DFT results

Formula	Space group	Method	Average Bader volume per Ba atom [Å^3]	Average Bader volume per Cu atom [Å^3]	Average Bader volume per As atom [Å^3]
As2BaCu2	#139	r²SCAN	25.8	14.2	25.0